DFT results

Within r2SCAN with HSE06 band edges, NiSb2 on Si(110) (remark: this method failed its lab check) is found to have a Φ_Bn of 0.82 eV and a Φ_Bp of 0.30 eV.